DFT results

Calculations on Ge2MnTe4 [C2/m] with DFT-PBEsol yield a Poisson's ratio from the Hill-averaged bulk and shear moduli of 0.340, a vL (polycrystal) of 3.064 km/s, a speed of sound (shear waves, polycrystal) of 1.510 km/s and a ΘD (elastic) of 170.8 K.
With DFT-r2SCAN, we obtain for Nb3CrC4 [Pm-3m] a volume of 11 Å3/atom.
With DFT-PBEsol, we obtain for magnesium germanium phosphide [P-4m2] a calculated bandgap of 0.2 eV. As measured, MgGeP2 (sphalerite, F-43m) has a band gap of 2.0 eV.
Calculations on TiV2Ru [F-43m] with PET-MAD-S 1.6 (machine-learned potential) yield a formation energy per atom of -0.3 eV atom⁻¹.
With HSE06+D3(BJ), we obtain for Sb3AsS2Se4 [Cm] a calculated lowest direct bandgap of 0.420 eV.
With DFT-r2SCAN, we obtain for Cd3Hg2Zn3S8 [P3m1] (pressurized to 4.5 GPa) a volume of 22 Å3/atom.
With SevenNet-l3i5 (machine-learned potential), we obtain for MnIrCo4 [F-43m] a bulk modulus B of 287 GPa.
With SG4, we obtain for RbLi2YCl6 [R-3] (pressurized to 2 GPa) a volume of 26 Å3/atom.
Calculations on Al8Ge [I4/mmm] with DFT-HSE06 (remark: doubtful: it includes the strain energy of another functional's geometry) yield a formation energy per atom of 0.1 eV atom⁻¹.
With rVV10, we obtain for MgGeS2 [P63mc] a hole conductivity effective mass (directional harmonic mean) of 0.942 mₑ, a Hill shear modulus of 9.43 GPa, an E_Hill of 26.35 GPa, a single-crystal elastic constant C11 of 61.96 GPa and a single-crystal elastic constant C12 of 45.39 GPa.
Calculations on gamma′-trinickel aluminide (under biaxial strain of +2.4% in the (110) plane) with DFT-HSE06 yield a volume of 11 Å3/atom.
Calculations on ordered Hg0.25Zn0.75S [Cm] (pressurized to 2 GPa) with DFT-HSE06 yield a longest Hg bond length in the first coordination shell of 2.507 Å and a change in cell volume of -2.676 %.
Calculations on FeTaTe3 [P21/m] with r²SCAN+D3(BJ) yield a formation energy per atom of -0.3 eV atom⁻¹.
With OFR2, we obtain for CsSrH2F [P4/mmm] (under biaxial strain of +3% in the (001) plane) a volume of 23 Å3/atom.
Calculations on PbWO5 [Cm] with DD-r²SCANH yield a calculated lowest direct bandgap of 2.739 eV.
With DFT (LDA), we obtain for Sn3GeS2Se6 [P3m1] (under biaxial strain of -1.6% in the (0001) plane) a volume of 23 Å3/atom.
Calculations on Sc2PBi [P63/mmc] with DFT-PBEsol (remark: without LO-TO splitting) yield a highest Γ-point phonon frequency of 337 cm-1.
Calculations on Rb2K2BeAs2 [R-3m] with LDA+SOC yield an electron band mass of 0.25 mₑ.
With DFT (LDA), we obtain for HfMoSi2C4 [P3m1] (remark: doubtful: it includes the strain energy of another functional's geometry) a formation energy per atom of 0.1 eV atom⁻¹.
Calculations on KNbO3 [P4mm] (-4.5% uniaxial strain along [001]) with PET-MAD-S 1.6 (machine-learned potential) yield an energy relative to the unstrained structure of 11.41 meV per atom and a uniaxial stress (tension positive) of -3.674 GPa.
With r²SCAN+D3(BJ)-ATM, we obtain for InAlWO6 [P-31c] a low-frequency dielectric constant of 22.
With DFT-r2SCAN, we obtain for TaRh2 [Cmmm] a formation energy per atom of -0.6 eV atom⁻¹.
With DFT-r2SCAN, we obtain for La2SbTe [C2/m] a volume of 35 Å3/atom.
Calculations on Hg3Zn3SeTe5 [P3m1] (pressurized to 1.5 GPa) with DFT-HSE06 yield a calculated lowest direct bandgap of 0.392 eV.